Calculated properties

Crystal, Space group, Case, Functional, Remark, Result
rutile SnO₂, "P4₂/mnm, tetragonal", "oxygen vacancy, charge +1, spin 1/2, about C2v symmetry, nucleus: Sn with 5 O at 2.01 to 2.06 Å, with the most spin, mean of 2 alike", PBEsol on HSE06 geometries, -, integrated spin magnetization in the atom's Voronoi volume 0.127 electrons
the Σ33 (118)[1-10] symmetric tilt grain boundary in bcc W, -, -, r²SCAN, not checked against measurements, ideal work of separation 5.86 J m⁻²
gaseous OsMe2⁻, -, "quartet, anion of: dimethylosmium", B2GP-PLYP-D3(BJ)//ωB97X-D3(BJ), -, Eel(doublet) − Eel(quartet) 0.14 eV
low-density a-InGaZnO₄ (ρ = 4.75 g/cm³), -, "O atom (bonded to 1 In and 2 Ga; 2.83 Å from the defect) at an O vacancy holding one H (charge +1; as H on metal; the missing O was bonded to 2 In, 1 Ga and 1 Zn; nearest metals Zn at 2.1 Å, Ga at 2.2 Å, In at 2.6 Å, In at 2.7 Å and Ga at 3.3 Å)", LAK on r²SCAN geometries, such values missed their lab check; a learned potential made the glass, ¹⁷O quadrupolar coupling constant C_Q 3.39 MHz
"NbBr₅ + Al(C₂H₅)₃ → Nb(C₂H₅)Br₄ + Al(C₂H₅)₂Br TS (ligand exchange, gas phase)", -, step 2 of the 2-step singlet mechanism, ωB97X-D3(BJ), -, imaginary frequency ν‡ (absolute value) 55 1/cm; Hirshfeld charge of the first reactant fragment -0.04 e
Co on the Ru site at the Σ3 (112)[11̄0] symmetric tilt grain boundary of CsCl-type RuAl, -, boundary loaded with 1.15 solute atoms per nm², LDA, the functionals differ on the solute's moment, magnetic moment at the Co solute site 0.57 Bohr magnetons
gas-phase reaction TeF2 → TeF + F, -, -, a collision-limit estimate on ωB97M-V//PBE0-D3(BJ), not checked against measurements; spin-orbit coupling is treated only roughly, log10 of an upper bound on the high-pressure rate constant in s⁻¹ at 200 °C -23.1; log10 of an upper bound on the high-pressure rate constant in s⁻¹ at 300 °C -16.2; log10 of an upper bound on the high-pressure rate constant in s⁻¹ at 400 °C -11.4
TiSi₂ growth on the Si-terminated (111) surface of C54-phase TiSi₂ by thermal ALD with Ti(CH₃CH(CH₃)O)4 first and SiH₂Cl₂ second, -, "doses: 10 Pa for 2 s then 100 Pa for 10 s, with 5 s purges", a mean-field microkinetic model on RPBE//rev-vdW-DF2 (worse than guessing on published processes), "this model missed its lab check; the model has no sink for the precursor's carbon, so any that stays limits growth; saturation is unsure, as dense layers rebuild the surface; no growth of TiSi2; that may be false, as this functional puts deposition too far uphill; not yet steady", net Si GPC at 200 °C 0.00 atoms/nm²; net Ti GPC at 200 °C 0.00 atoms/nm²
RP-phase Sr₃Ti₂O₇, -, "(001) film, 0% epitaxial strain, I4/mmm structure", r²SCAN+rVV10, not checked against measurements, effective co-ordination number of titanium 6; maximum displacement d_max of Ti from its ideal site 0.04 Å; maximum displacement d_max of O from its ideal site 0.05 Å
Y_W–V_S complex in free-standing monolayer 2H-WS₂, -, -, HSE, not checked against measurements, "formation energy when neutral (from hcp Y, bcc W and α-S) 3.49 eV"
amorphous SiO₂ slab bearing 4.1 OH per square nanometer of surface, -, "band of the C-C stretch of CH3 bonded to C (mixed with the wag of CH2 bonded to C and Si; one mode per cell) at the reacting site after the step O-H* + Si(nPr)(OMe)3 → O-Si(nPr)(OMe)2* + MeOH, 1.5 nm² supercell", GGA-PBEsol, "such values missed their lab check in r2SCAN+rVV10; one small patch, and a learned potential made the glass; the product may have lower forms", band position (harmonic approximation) 1032 1/cm
wurtzite AlN with Mg on 8.33% of the cation sites and Si on 8.33% of the cation sites, -, "(0001) film at -1% biaxial strain, one quasi-random Al40Mg4Si4N48 cell, single domain", GGA-PBEsol, not checked against measurements, elastic stiffness C11 380 GPa; elastic stiffness C12 146 GPa; elastic stiffness C13 107 GPa; elastic stiffness C33 361 GPa; elastic stiffness C44 102 GPa
"aqueous conversion of [Zn(C2H6O7P2)(H2O)4] (octahedral, singlet, ligand bound by 2 phosphoryl O, protonated at alcohol O and phosphoryl O ×2) to [Zn(C2H6O7P2)(H2O)4] (trigonal bipyramidal, singlet, ligand bound by 1 phosphoryl O, protonated at alcohol O and phosphoryl O ×2)", -, "ligand, in any protonation state: 1-hydroxyethane-1,1-diphosphonate", LC-ωPBE-D3(BJ)/SMD//B3LYP-D4 with no outer waters, not checked against measurements, change in standard Gibbs free energy at 25 °C 2.9 kJ/mol
bare Cu2O(111), -, "ordered monolayer of the thiol C12H23F3S (R-SH → RS* + H*, R = 12,12,12-trifluorododecyl, H* on a surface anion), 2.15 molecules per nm², 2 per cell", rev-vdW-DF2, this kind of calculation missed its lab check; a non-stoichiometric surface may be more stable; includes a rearrangement of the surface, "d_SAM (top uncoated-surface atom to top adsorbate atom, excl. H) 8.3 Å"
amorphous phase of In-Ga-Zn-O with 1:3:6 cation stoichiometry, -, "Zn atom (bonded to 4 O at 1.91 to 2.02 Å) (the lower in coupling of 2 such), undefected host, quenched structure no. 1", r²SCAN, such values missed their lab check; a learned potential made the glass, nuclear quadrupole coupling constant C_Q of ⁶⁷Zn -19.9 MHz; asymmetry parameter η of the electric field gradient tensor 0.79
α-Al2O3, R-3c, "C on Al's site next to a vacancy of Al, charge +2, spin 2, about C1 symmetry, nucleus: O with 4 Al at 1.87 to 1.99 Å, 6.24 Å from the atom with the most spin", r²SCAN on HSE06 geometries, the ground state is unsure; in a test radical the isotropic part was over 25% off the all-electron value, isotropic ¹⁷O HFCC -7.62 MHz; uniaxial hyperfine constant b of the oxygen-17 nucleus (A∥ = a + 2b) -6.08 MHz
Cl on O's site in amorphous In-Zn oxide (In:Zn = 1:2), -, "charge +1, as a chloride ion, with Cl bonded to Zn at 2.32 Å, Zn at 2.32 Å, Zn at 2.62 Å, In at 2.86 Å", r²SCAN, a learned potential made the glass, harmonic frequency of the defect's highest localized mode with the host clamped 258 1/cm; Bader charge on that Cl atom -0.64 e
tetragonal HfO₂, "P4₂/nmc, tetragonal", interstitial lithium atom, DD-RSH-CAM, this charge state isn't settled, "r_min(Li–O), charge state q = -1 1.78 Å"
reaction AlCl₃* + CoCl₂* → AlCl₄* + CoCl* on the Al/Co-terminated CoAl(110) surface, -, -, harmonic transition-state theory on RPBE//rev-vdW-DF2, "may include the slab's own magnetism; only an estimate, as no saddle converged", "log10 of the site-normalized forward rate constant in s⁻¹ at unit coverages, 200 °C 0.8; log10 of the site-normalized forward rate constant in s⁻¹ at unit coverages, 300 °C 2.8; log10 of the site-normalized forward rate constant in s⁻¹ at unit coverages, 400 °C 4.2"
gas-phase dissociative ionization e⁻ + SiH3(Me-amd) → SiH2(Me-amd)⁺ + H + 2 e⁻, -, "Me-amd: N,N'-dimethylacetamidinato", r²SCAN-D4//ωB97X-D3(BJ), not checked against measurements, minimum energy thermochemically required for the reaction at 0 K 8.19 eV
wurtzite GaN, "P6₃mc, hexagonal", "fluorine-hydrogen pair (Fᵢ–Hᵢ), charge 0, atom: N with 1 H at 1.01 Å, 3 Ga at 1.89 to 1.97 Å and 1 F at 2.31 Å, 1.0 Å from the defect", r²SCAN ΔSCF, such values missed their lab check, "N 1s core-level binding energy shift from the defect-free crystal 0.51 eV; N 1s BE shift due to initial-state effects, relative to the perfect lattice 0.03 eV; ΔEB(N 1s) due to final-state effects (vs. the pristine host) 0.48 eV"
"Si(111), with one H on each top Si atom", -, "etch step (*Si)Ge(OH)3 → *Si(OH) + Ge(OH)2(g) (Ge(OH)2 leaving), 1.15 nm² cell", ωB97M-V//r²SCAN+rVV10 with a CCSD(T) cluster correction, r2SCAN+rVV10 missed its lab check on desorption, net reaction energy after product desorption 0.49 eV; product desorption energy 0.41 eV
gas-phase EI fragmentation pathway YCl₂(SH) + e⁻ → [YCl₂]⁺ + SH + 2e⁻, -, -, PBE0-D3(BJ)//ωB97X-D3(BJ), not checked against measurements, minimum energy thermochemically required for the reaction at 0 K 10.55 eV
free pair of neutral zinc and molybdenum atoms, -, "energies in the center-of-mass system, collision at zero impact parameter, lowest state found", scalar-relativistic LDA, not checked against measurements, closest-approach distance at 1 eV 2.029 Å; closest-approach distance at 3 eV 1.858 Å; closest-approach distance at 10 eV 1.596 Å; closest-approach distance at 30 eV 1.335 Å; closest-approach distance at 100 eV 1.059 Å; closest-approach distance at 300 eV 0.823 Å
the Al adatom on Al-terminated θ-CuAl2(110), -, top atoms shifted to the lowest form found in the cut's own cell, r²SCAN, not checked against measurements, "Vineyard attempt frequency along [11̄1] 0.38 THz; TS imaginary frequency, magnitude, [11̄1] direction 2.2 THz"
anatase TiO₂, -, "nitrogen-on-oxygen substitution, charge +2, spin 1/2, about Cs symmetry, nucleus: O with 3 Ti at 1.90 to 1.98 Å, 2.69 Å from the atom with the most spin, mean of 2 alike", HSE, this charge is never the stable one, local p-channel spin population (PAW-sphere projection) 0.013 electrons
"Co (0001), bare", -, "reaction [C6H5N]H* + MoO2Cl2 → [C6H5N]MoO2Cl* + HCl at a full inhibitor layer of aniline (bound by aniline → C6H6N* + ½ H2; 2.0 per nm²), 1.47 nm² surface unit cell", optB88-vdW//r²SCAN+rVV10, "not checked against measurements; from a constrained structure, not a true saddle", transition-state energy relative to the separated reactants -0.76 eV; energy barrier with respect to the adsorbed state 0.60 eV
clean Ge(001) 2×1, -, "reaction BH3(g) → BH2* + H* (dissociative adsorption; BH2 goes to the Sn atom and H to the Ge atom) at the two atoms of one dimer (bare Ge and bare Sn), surface cell area 2.56 nm²", r²SCAN+rVV10, not checked against measurements, ΔE_rxn from the separated reactants to the product -1.21 eV
MoHCl₄⁻(g) → MoHCl₃(g) + Cl⁻(g), -, -, ωB97M-V//ωB97X-D3(BJ), not checked against measurements, E_diss at 0 K 2.28 eV
amorphous Ta₂O₅ surface bearing 4.7 OH groups per nm², -, "reaction O-H* + MoO2Cl2 → O-MoO2Cl* + HCl at a full inhibitor layer of acetic acid (bound by AcOH + OH* → C2H3O2* + H2O; 3.9 per nm²), less one molecule per cell,, 1.27 nm² surface unit cell", HSE06-D3(BJ)//r²SCAN+rVV10, not checked against measurements; one patch of a glass that a learned potential made; other bonds change too; the slab has a lower form, "final-state energy with products adsorbed, relative to reactants at infinite separation -1.06 eV; reaction energy between isolated reactants and isolated products -0.84 eV"
amorphous phase of In-Ga-Zn-O with 1:1:2 cation stoichiometry, -, "O atom (bonded to 1 In, 1 Ga and 2 Zn; 2.64 Å from the defect) at interstitial H (charge -1; as H on metal; nearest metals Zn at 1.6 Å, Zn at 1.9 Å, Zn at 2.6 Å, Ga at 2.8 Å and Zn at 3.2 Å)", r²SCAN, "not checked against measurements; a learned potential made the glass; usually not the lowest form at this charge; without the cell's charged background, about 0.2 eV higher per unit of positive charge; with the core hole its sign may differ", initial-state O 1s core-level shift (CLS) from the mean O binding energy in the defect-free film -0.16 eV; change in the atom's initial-state O 1s binding energy on introducing the defect -0.03 eV
gas-phase dissociative ionization e⁻ + Co(NH2)(chd) → Co(NH2) + chd⁺ + 2 e⁻, -, "chd: 1,3-cyclohexadiene", B2GP-PLYP-D3(BJ)//ωB97X-D3(BJ), not checked against measurements; a ground state's spin is unsure; spin-contaminated, minimum energy thermochemically required for the reaction at 0 K 9.80 eV